Simulation summary

Within r2SCAN meta-GGA, a Li dopant on a Fe site in L12 Fe3Pt (substitution level 1/24) (remark: doubtful: the cells may differ in a second way, such as a distortion that only some of them made, so their differences needn't come from the stated change) is found to have a DOS within ~0.4 eV of EF of 0.700 states/eV per atom and a spin polarisation in the vicinity of the Fermi level of -69.84 %. Within optB88-vdW, a (10-10)-oriented FeCo8Ni3 surface (P-31m) (11.1 Å thick film) (remark: doubtful: it includes the strain energy of another functional's geometry) is found to have an E_surf of 2.98 J/m². a (100)-oriented ordered In0.5Al0.5S surface (I4/mcm) (7.8 Å thick film) was studied in PET-MAD-S 1.6 (machine-learned potential), where its E_surf equals 0.11 J/m². Within GGA-PBEsol, ordered Sc0.625In0.375N (P4mm) is found to have a heat of formation of -1.19 eV atom⁻¹. Sc4As3S (Cmmm) was studied in r2SCAN meta-GGA, where its cell parameter a equals 7.659 Å, its b-axis lattice constant equals 10.82 Å and its unit cell dimension c equals 3.828 Å. A neutral Co vacancy in GdCo2Ge2 (I4/mmm) (30-atom cell) was studied in GGA-PBEsol, where its avg. 1NN radial relaxation around the defect (+ outward, − inward) equals -0.239 Å and its largest displacement magnitude among host-lattice atoms equals 0.244 Å. Within r2SCAN meta-GGA, a (11-20)-oriented ordered Li3As0.5Sb0.5 surface (P-6m2) (9.0 Å thick film) is found to have an ionization energy of 4.09 eV. Within DFT-LDA, a Re dopant on a Ge site (site 1 of 3) in triclinic CaGe2O5 (substitution level 1/8) (remark: doubtful: it includes the strain energy of another functional's geometry) is found to have an energy of substitution of 2.02 eV. Within HSE06 hybrid DFT, I substituting for Se (next to 3 Cu and 1 Ti) in TiCu6GeSe8 (I-4m2) (1 in 16) is found to have a DOS within ~0.4 eV of EF of 0.385 states/eV per atom. a (11-20)-oriented ordered Mg0.5Cd0.5Se surface (R-3m) (3.9 Å thick film) was studied in GGA-PBEsol, where its ionization energy equals 5.29 eV. Rb2NaIrBr6 (P-3m1) was studied in GGA-PBEsol, where its harmonic mean of the directional hole effective masses equals 2.483 mₑ, its Voigt–Reuss–Hill shear modulus equals 5.30 GPa, its isotropic Young's modulus in the Voigt–Reuss–Hill (VRH) scheme equals 13.33 GPa, its elastic stiffness c11 equals 22.98 GPa and its elastic stiffness c12 equals 6.95 GPa. Within r2SCAN+SOC, a Sb dopant on a P site (6-fold site) in SrHfP2 (R3m) (substitution level 1/14) (remark: doubtful: it includes the strain energy of another functional's geometry) is found to have an energy of substitution of 1.48 eV.